Q: What does DFT-r2SCAN give for a Ga-for-Ge substitution (Ga_Ge) in hexagonal GeO2 (11.1% Ga)?
A: The net spin moment of the cell is 1 μB and the largest spin moment on one atom is 0.365 μB.

Q: What does PET-MAD-S 1.6 (machine-learned potential) give for AgCu2AuSn2 (I4mm, tetragonal)?
A: The formation energy is 0.0 eV/atom.

Q: What does DFT-r2SCAN give for ThCr2Si2-type BaRh2As2 (101) (11.5 Å film)?
A: The density of states within about 0.2 eV of the Fermi level is 0.468 states/eV per atom.

Task: estimate the PET-OMat-S (machine-learned potential) result for an ultrathin sheet of Sn2GeSb6Te12 (remark: doubtful: the cell and its end members may not have kept one structure).
Answer: energy of mixing from GeSb2Te4 and SnSb2Te4 as such sheets 1.119 meV/atom

Task: estimate the MACE-MPA-0 (machine-learned potential) result for MnFeTe2 (P-3m1, trigonal).
Answer: lowest optical phonon at the zone centre (negative if imaginary) 97.31 cm⁻¹

Q: What does DFT-PBEsol give for a Pt-for-Na substitution (Pt_Na) (site 2 of 2) in Na2Cd3S4 (P-43m, cubic) (1 in 8)?
A: The substitution energy is 3.6 eV.

Task: estimate the HSE06@PBE result for the (001) surface of NaReO4 (I41/a) (8.7 Å film).
Answer: electron affinity 4.0 eV

Q: What does DFT-PBEsol give for RuB2 (100) (Pmmn, orthorhombic) (5.7 Å film)?
A: The surface energy is 2.9 J/m2.

Q: What does DFT-r2SCAN give for MgCoGeO4 (Imma, orthorhombic) (remark: doubtful)?
A: The calculated widest gap near the Fermi level is 1.426 eV.

Q: What does DFT-PBE give for LaNiSi2 (Cmcm)?
A: The density of states within about 0.2 eV of the Fermi level is 0.446 states/eV per atom.

Q: What does DFT (LDA) give for PdTeSe (P2_13, cubic)?
A: The volume is 21 Å³/atom.

Task: estimate the optB86b-vdW result for Si2CGe (R3m, rhombohedral).
Answer: density of states within about 0.2 eV of the Fermi level 0.226 states/eV per atom and mean Fermi velocity 6.917 10⁵ m/s

Task: estimate the HSE06@PBE result for the (11-20) surface of InGaAlN3 (P3m1) (9.8 Å film).
Answer: calculated band gap 2.1 eV

Task: estimate the DFT-PBEsol result for ScInAlN3 (11-20) (P3m1, trigonal) (6.2 Å film).
Answer: ionization energy 4.5 eV

Q: What does DFT-r2SCAN give for ordered Sn0.75Si0.25C (P-43m, cubic)?
A: The volume is 14 Å³/atom.

Task: estimate the DFT-PBEsol result for ordered Sn0.5Ge0.5S0.5Se0.5 (11-20) (R3m, rhombohedral) (4.0 Å film).
Answer: electron affinity 3.8 eV